First-principles data

K2Sc2US6 (C2/m, #12) was studied in DFT-HSE06, where its theoretical VBM–CBM gap equals 2.62 eV.